Computed values

the reaction SiH2OC(CH3)(CHC(CH3)(O))* → acac* + SiH2* on Rh(100), acac: acetylacetonate; rev-vdW-DF2 (remark: the saddle is mainly another motion than the bond's breaking; a reactant or product has no intact minimum; further bonds break past the saddle); O-Si distance in the transition state (breaking bond) 1.79 Å; magnitude of the transition state's imaginary frequency (rigid slab) 117 cm-1; net Bader charge on the adsorbate in the transition state -0.15 e; zero-point correction to the forward barrier -0.04 eV